Simulation summary

Within r2SCAN+rVV10, PtBi<sub>2</sub>Se in R-3m, rhombohedral is found to have a CIELAB lightness L* of 88, an a* coordinate in CIELAB color space of -3, a colour coordinate b* of 4 and a chroma (C*<sub>ab</sub>) of 5.